Calculated properties

W-Ir-Al compound WIr5Al4 in P4/mmm, (1 0 1) face, 11.4 Å thick by r2SCAN+D3(BJ)+SOC -> work function Φ 4.04 eV
tantalum tungsten titanium carbide (Ta2WTiC4) in I-4m2, (1 0 0) face, 8.8 Å thick by PBEsol -> work function Φ 3.81 eV
Zr3In in P63/mmc, (0001) surface, 10.3 Å film by r2SCAN -> work function Φ 4.04 eV
Sr-Rh-Ga compound Sr2RhGa6, (10-10) film, roughly 10 angstroms thick, using the ordered phase's crystallographic axes, outermost gallium atoms replaced by aluminum by PBEsol -> work function Φ 2.79 eV
Ba2In2Bi2P in C2/m, (010) surface, 8.6 Å film by r2SCAN -> work function Φ 3.79 eV
Zr-Ag compound ZrAg4, (110) film, film thickness ~14 Å, {210}-oriented with respect to the parent cubic axes by vdW-DF-cx -> work function Φ 4.32 eV
niobium rhodium sulfide (Nb2RhS6), neutral sulfur vacancy (V_S) (site 1 of 3) in a sheet, supercell of 45 atoms by mBEEF -> work function Φ 6.06 eV
beta-antimony tetroxide (0 0 1) surface in C2/c, 9.1 Å thick by LDA -> work function Φ 5.70 eV
Ti-Co compound TiCo3 in I4/mmm, (1 0 0) face, 7.1 Å thick by TASK (remark: doubtful) -> work function Φ 3.72 eV
silver chromium bromide (Ag2CrBr6) in R-3, sheet, 2-layer stack by MGGAC -> work function Φ 6.85 eV
Mg-Sc-Hf compound MgScHf, (100) film, approximately 8 Å thick by mBEEF -> work function Φ 3.31 eV
magnesium silicide (Mg2Si) in P4/nmm, (1 0 0) face, 10.3 Å thick by HSE06 (remark: doubtful) -> work function Φ 3.85 eV
LaRu2GeSi in I4mm, (100) surface, 8.5 Å film by HSE12 -> work function Φ 4.12 eV
gallium monoxide (GaO) in Imm2, (1 1 0) face, 8.6 Å thick by HSE06 (remark: doubtful) -> work function Φ 5.12 eV
V-Pd compound VPd3, (111) film, around 11 angstroms thick, outermost palladium swapped out for platinum by HSE06 (remark: doubtful) -> work function Φ 5.05 eV
Ta-Ru compound Ta4Ru in I4/m, (1 0 0) face, 10.8 Å thick by mBEEF -> work function Φ 3.83 eV
Mo2CoNi2Si4 in P-3m1, (10-10) surface, 9.8 Å film by r2SCAN -> work function Φ 4.58 eV
niobium boride (Nb3B2) in P4/mbm, (1 0 1) face, 4.3 Å thick by HSE06 -> work function Φ 3.69 eV; vs experiment: Nb3B2 (P4/mbm): work function 3.37 eV (298 K)
Ca-Ag-In compound CaAg2In in P6_3/mmc, (10-10) face, 12.3 Å thick by r2SCAN -> work function Φ 3.28 eV
lanthanum hafnium niobium nitride (LaHfNbN3) in P2_1/m, (1 0 0) face, 5.6 Å thick by HSE03 -> work function Φ 2.71 eV
Ru-Co-Ga compound RuCoGa2 in Fm-3m, (1 1 0) face, 10.3 Å thick by MGGAC -> work function Φ 4.84 eV
Ru-Co compound RuCo3 in P-3m1, (10-10) face, 11.1 Å thick by mBEEF -> work function Φ 4.76 eV
strontium magnesium zinc germanide (SrMgZn2Ge2), (11-20) film, roughly 9 angstroms thick, using the ordered phase's crystallographic axes, outermost zinc atoms replaced by cadmium by r2SCAN (remark: doubtful) -> work function Φ 3.36 eV
Ta-Nb-Mo compound TaNb2Mo3 in Amm2, (0 1 0) face, 4.8 Å thick by MS-B86bl -> work function Φ 3.55 eV